Pb2Ga2KCs (P4mm, tetragonal)
functional: PBEsol
mean density of states in a window of roughly ±0.4 eV centred on E_F: 0.332 states/eV per atom